Calculated properties

crystal  symmetry  case  method  remark  result
hydroxylated α-Al2O3(0001), with 15.3 bridging OH per nm²  -  reaction Co(CO)3(NO) → Co(CO)2(NO)* + CO (neutral ligand's displacement), 1.37 nm² cell  transition-state theory on r²SCAN+rVV10  not checked against measurements  log10 r (r in s⁻¹ per free site), from the gas phase at 1 Torr and 100 °C -11.1; log10 r (r in s⁻¹ per free site), from the gas phase at 1 Torr and 200 °C -8.4; log10 r (r in s⁻¹ per free site), from the gas phase at 1 Torr and 300 °C -6.6; log10 r (r in s⁻¹ per free site), from the gas phase at 1 Torr and 400 °C -5.3; log10 of the surface reaction rate constant in s⁻¹, starting from the adsorbed state, at 100 °C -5.2; log10 of the surface reaction rate constant in s⁻¹, starting from the adsorbed state, at 200 °C -1.3
reaction Cu(hfac)2(g) + 4 H2O(g) → Cu(s) + Hhfac(g) + 3 CO2(g) + C2H2(g) + 6 HF(g)  -  Hhfac: hexafluoroacetylacetone (enol), hfac: hexafluoroacetylacetonate  RPBE//rev-vdW-DF2  this method missed its lab check, putting depositions too far uphill  ΔE_elec of reaction -1.73 eV; Gibbs free energy change at 200 °C for gaseous reactants and products each at 1 bar -6.43 eV; Gibbs free energy change at 300 °C for gaseous reactants and products each at 1 bar -7.33 eV; Gibbs free energy change at 400 °C for gaseous reactants and products each at 1 bar -8.24 eV
amorphous InGaZnO_x (In/Ga/Zn molar ratio 2/1/3)  -  O atom (bonded to 2 In and 2 Zn; 3.10 Å from the defect) at an O vacancy holding one H (charge +1; as H on metal; the missing O was bonded to 1 Ga and 3 Zn; nearest metals Zn at 1.8 Å, Zn at 2.0 Å, Zn at 2.3 Å, Ga at 2.9 Å and Zn at 3.4 Å)  LAK on r²SCAN geometries  such values missed their lab check; a learned potential made the glass  ¹⁷O C_Q 2.98 MHz
slab model of the orthorhombic Pca21 Hf0.5Zr0.5O2 (011) surface (free-standing, 8 cation layers)  -  polar c axis, alternating Hf and Zr planes, under +1.5% biaxial strain, clean surfaces  r²SCAN+rVV10  not checked against measurements  energy of the corresponding bulk at the same strain with respect to unstrained monoclinic (P21/c) bulk 55.8 meV per cation
parallel bilayer GaSe sliding from the AbbA BccB to the AbbA CaaC configuration  -  2 GPa out-of-plane compression, bottom-to-top site notation, anions capitalized  r²SCAN+rVV10  this method missed its lab check  width of a shear domain wall in the Frenkel–Kontorova model 3.06 nm
amorphous La2Si2O7  -  reaction La-O + HBr → La-Br + H-O of one molecule with one La-O bond, lowest found in a search over such bonds  rev-vdW-DF2 on r²SCAN+rVV10 geometries  the same calculation in r2SCAN+rVV10 missed its lab check on reaction energies; a learned potential made the glass; the search is unsure in glasses with a metal; the attacked bond doesn't fully break  ΔE_r with respect to the isolated gas molecule and the empty glass host (exothermic if < 0) -1.71 eV
amorphous In-Zn mixed oxide with a molar In-to-Zn ratio of 1:3  -  Zn atom (bonded to 4 O; to 5 O without the defect; 1.95 Å from the defect) at an O vacancy (charge +2; the missing O was bonded to 4 Zn; nearest metals Zn at 1.8 Å, Zn at 1.9 Å, Zn at 2.0 Å, Zn at 2.1 Å and Zn at 3.0 Å)  LAK on r²SCAN geometries  such values missed their lab check; a learned potential made the glass  electric quadrupole interaction constant C_Q(⁶⁷Zn) -18.0 MHz
molybdenite (molybdenum disulfide)  P6_3/mmc  chlorine-on-sulfur substitution neighboring an oxygen-on-sulfur substitution, 2H polytype, at the measured lattice, charge +1, C3v symmetry, local vibrational mode: the 2nd highest of 3, 2-fold degenerate  PBEsol  -  harmonic wavenumber ν̃ 501 cm^-1
tetragonal SrTiO3  I4/mcm  Au on Ti's site, charge -3, atom: Ti with 6 O at 1.75 to 2.10 Å, 4.6 Å from the defect  HSE06 ΔSCF on r²SCAN geometries  such values missed their lab check, which had only other elements  Ti 2p core-electron binding energy shift (ΔCEBE) relative to the pristine lattice -0.63 eV
aqueous-phase hydrolysis of the Ge-O linkage by water in the GeH2(SiH3)-OH cluster representing SiGe  -  in neat water with 3 additional explicit waters, associative route  LC-ωPBE-D3(BJ)/SMD//B3LYP-D4  this method missed its lab check; the change with temperature is unreliable  decadic logarithm of the Eyring–Polanyi rate per bond in s⁻¹ at 80 °C in neat water -3.8; decadic logarithm of the Eyring–Polanyi rate per bond in s⁻¹ at 160 °C in neat water -2.1
amorphous Ga-Zn mixed oxide with a molar Ga-to-Zn ratio of 5:1  -  O atom (bonded to 2 Ga and 1 Zn; 3.43 Å from the defect) at an O vacancy holding two H (charge +2; as one H on metal and a hydroxyl; the missing O was bonded to 2 Ga and 1 Zn; nearest metals Ga at 1.8 Å, Ga at 2.1 Å, Zn at 2.5 Å, Ga at 2.9 Å and Ga at 3.1 Å)  r2SCAN  such values missed their lab check; a learned potential made the glass  ¹⁷O C_Q -5.55 MHz; quadrupole asymmetry parameter η 0.80
clean anatase TiO2(101) surface  -  Si atom (bonded to 3 H and N) of intact adsorbed SiH3(NiPr2), at a coverage of 0.86/nm²  PBEsol ΔSCF on r²SCAN+rVV10 geometries  its lab check passed, but had no case like this  E_B(Si 2p3/2) (adsorbate-free surface E_vac = 0, calibrated to one experimental line) 106.17 eV
magnesium aluminate spinel  Fd-3m  phosphorus-on-magnesium substitution  r²SCAN with HSE06 band edges  -  most positive stable charge state 3 e; q_min (lowest stable charge state) -1 e
adsorbed C atom on the Al-terminated RuAl(100) surface precovered with 11.2 CO/nm²  -  surface cell area 1.07 nm²  rev-vdW-DF2  this method missed its lab check on clean surfaces; an adsorbed state may be short-lived  ΔE_form (ref. CH4(g) and H2(g)) 3.21 eV; E_ads − E_ads(clean surface), positive if weaker 0.68 eV
beta-Si3N4  P63/m  vanadium (V, which isn't a vacancy) on Si's site, charge -1, spin 1, about Cs symmetry, nucleus: V with 4 N at 1.88 to 1.94 Å, part of the defect and with the most spin  DD-PBE0 on HSE06 geometries  not checked against measurements  ⁵¹V quadrupolar coupling constant 1.94 MHz
nickel disilicide  Fm-3m  one F atom captured by the Si monovacancy, 1 Si and 1 Ni around the fluorine atom  r2SCAN  rough, from a coarse k-mesh  V_rel -0.1 Å^3
gaseous Ta(NtBu)H2  -  name: (tert-butylimido)dihydridotantalum  binary-encounter-Bethe (BEB) theory on G0W0 levels//ωB97X-D3(BJ)  not checked against measurements  8 eV total electron ionisation (EI) cross-section 0.0866 Å²; 10 eV total electron ionisation (EI) cross-section 0.486 Å²; 12 eV total electron ionisation (EI) cross-section 1.52 Å²; 15 eV total electron ionisation (EI) cross-section 4.20 Å²; 20 eV total electron ionisation (EI) cross-section 9.11 Å²; 30 eV total electron ionisation (EI) cross-section 15.5 Å²
thermal ALD of TiSi on Si-terminated TiSi(210) (axes b < c < a) from Ti(CH3)2Cp2, then Si2H6  -  doses: 10 Pa for 2 s then 100 Pa for 10 s, with 5 s purges  a mean-field microkinetic model on RPBE//rev-vdW-DF2 (worse than guessing on published processes)  this model missed its lab check; growth from the precursor alone may be false; the model has no sink for the precursor's carbon, so any that stays limits growth; no growth of TiSi; that may be false, as this functional puts deposition too far uphill  net areal density of Si atoms added per cycle at 400 °C 0.00 atoms/nm²; net areal density of Ti atoms added per cycle at 400 °C 0.00 atoms/nm²
aqueous F⁻-induced Si–Si bond cleavage in Si(OH)3–Si(OH)3, a cluster model for silicon  -  1 M etchant, 3 more waters treated explicitly, associative channel  ωB97M-V/C-PCM//B3LYP-D4  this method missed its lab check; in ωB97M-V/SMD it lies below a neighboring minimum, so is no barrier from that side  free energy of the H-transfer transition state TS3 relative to the isolated reactants at 25 °C 22.5 kJ mol⁻¹
HfI4···Si(OH)(CH3)(OSiH3)2 reactant complex leading to Hf(OSi(CH3)(OSiH3)2)I3 and HI in the gas phase  -  singlet; second reactant: a molecular model of a silanol beside a methyl; surface modeled: a low-k organosilicate  PW6B95-D3(BJ)//ωB97X-D3(BJ)  not checked against measurements  enthalpy at 298 K with respect to the infinitely separated reactants -96.0 kJ mol⁻¹
wurtzite gallium nitride  P6_3mc  calcium-on-gallium substitution neighboring a silicon-on-gallium substitution, charge 0, C1 symmetry, local vibrational mode: the 8th highest of 9, in a phonon gap  r2SCAN  its lab check passed, but had no case like this  harmonic vibrational frequency shift on substituting ³⁰Si for the defect's ²⁸Si -5.7 cm^-1
monoclinic hafnium oxide  P2_1/c  indium-on-hafnium substitution neighboring a nitrogen-on-oxygen substitution, charge +3, spin 1/2, on the O site with 3 Hf at a mean 2.08 Å, about C1 symmetry, nucleus: In with 6 O at 2.07 to 2.26 Å, part of the defect, 2.93 Å from the atom with the most spin  r²SCAN on HSE06 geometries  the isotropic part lacks core polarization  ¹¹⁵In isotropic hyperfine constant -9.04 MHz; axial hyperfine parameter b for indium-115 (with A∥ = a + 2b) 0.50 MHz
single layer of NbOI2-type TiOCl2  -  uniform polarization switching, lattice not relaxed along the path  HSE06 on r²SCAN+rVV10 geometries  not checked against measurements; not at this method's own saddle  barrier to ferroelectric switching 171.67 meV per 8-atom cell
gas-phase channel e⁻ + HfCl3[N(SiMe3)2] → HfCl3⁺ + N(SiMe3)2 + 2 e⁻  -  hmds: bis(trimethylsilyl)amido  r²SCAN-D4//ωB97X-D3(BJ)  not checked against measurements  thermodynamic energy threshold E_thr at 0 K 12.56 eV
free-standing (-111) slab of monoclinic (P21/c) HfO2 with 6 cation layers  -  with 2 H2O taken up on each face, doped with 1 Si for Hf per 44 Å² cell, dopants in the second cation layer  r²SCAN+rVV10  this method missed its lab check  segregation energy, E(Si at this site) − E(Si at slab center) -0.281 eV per Si
amorphous InGaZnO_x (In/Ga/Zn molar ratio 3/2/1)  -  O atom (bonded to 2 In, 1 Ga and 1 Zn; 3.68 Å from the defect) at an O vacancy holding two H (charge +2; as one H on metal and a hydroxyl; the missing O was bonded to 2 In and 2 Ga; nearest metals Ga at 1.7 Å, In at 2.3 Å, In at 2.4 Å, Ga at 2.6 Å and In at 3.5 Å)  r2SCAN  not checked against measurements; a learned potential made the glass; without the cell's charged background, about 0.2 eV higher per unit of positive charge; with the core hole its sign may differ  initial-state chemical shift of the O 1s binding energy from its mean in the defect-free film 0.50 eV; O 1s BE shift (initial state only, same atom, defective minus pristine) 0.49 eV
the gas-phase reaction BH2N(C(CH3)(NCH3))(CH3) → BH2N(C(CH3)(N))(CH3) + CH3  -  -  a collision-limit estimate on ωB97M-V//PBE0-D3(BJ) with Lindemann falloff  not checked against measurements  log₁₀ k_ub (s⁻¹), upper bound at T = 300 °C and p(N2) = 100 Pa -10.3
amorphous InGaZnO_x (In/Ga/Zn molar ratio 4/1/1)  -  O atom (bonded to 3 In and 1 Zn; 2.57 Å from the defect) at an O vacancy with one H 3.7 Å away (charge -1; as H on metal; the missing O was bonded to 4 In; the metals nearest to the vacant site are Ga at 1.7 Å, In at 1.7 Å, In at 1.8 Å, In at 3.2 Å and Zn at 3.6 Å)  LAK on r²SCAN geometries  such values missed their lab check; a learned potential made the glass; it may ionize in a larger cell; metals trap two of the electrons, and in HSE06 such forms are almost never as stable as charge +1  ¹⁷O C_Q 1.29 MHz
amorphous InGaZnO_x (In/Ga/Zn molar ratio 1/2/1)  -  O atom (bonded to 1 In and 2 Ga; 2.61 Å from the defect) at an O vacancy with one H 3.9 Å away (charge -1; as H on metal; the missing O was bonded to 1 In, 2 Ga and 1 Zn; the metals nearest to the vacant site are Ga at 1.8 Å, In at 2.0 Å, In at 2.2 Å, Zn at 2.5 Å and In at 3.2 Å)  r2SCAN  not checked against measurements; a learned potential made the glass; the structure isn't a minimum in HSE06; metals trap two of the electrons, and in HSE06 such forms are almost never as stable as charge +1; without the cell's charged background, about 0.2 eV higher per unit of positive charge; with the core hole its sign may differ  initial-state chemical shift of the O 1s binding energy from its mean in the defect-free film -0.20 eV; O 1s BE shift (initial state only, same atom, defective minus pristine) -0.01 eV
gas-phase ion-pair formation e⁻ + YCl2(OtBu) → YCl2⁻ + OtBu⁺ (rearranged) + e⁻  -  -  r²SCAN-D4//ωB97X-D3(BJ)  not checked against measurements  thermodynamic energy threshold E_thr at 0 K 9.73 eV
β-gallium oxide  -  lithium-on-gallium substitution neighboring a zirconium-on-gallium substitution, charge +1, spin 1, on the Ga site with 4 O at a mean 1.84 Å and the Ga site with 6 O at a mean 2.00 Å, about C1 symmetry, nucleus: Ga with 6 O at 1.92 to 2.09 Å, 2.02 Å from the atom with the most spin  r²SCAN on HSE06 geometries  the isotropic part lacks core polarization; in a test radical the isotropic part was over 25% off the all-electron value  A_iso(⁶⁹Ga) -33.0 MHz; dipolar hyperfine coupling T(⁶⁹Ga) (A∥ = A_iso + 2T) -0.41 MHz
amorphous InGaZnO_x (In/Ga/Zn molar ratio 5/1/6)  -  O atom (bonded to 2 In and 1 Zn; 3.18 Å from the defect) at an O vacancy (charge +2; the missing O was bonded to 2 In and 1 Ga; nearest metals Ga at 1.8 Å, In at 2.4 Å, In at 2.6 Å, Zn at 3.2 Å and In at 3.5 Å)  r2SCAN  not checked against measurements; a learned potential made the glass; without the cell's charged background, about 0.2 eV higher per unit of positive charge; with the core hole its sign may differ  initial-state chemical shift of the O 1s binding energy from its mean in the defect-free film 0.72 eV; O 1s BE shift (initial state only, same atom, defective minus pristine) 0.34 eV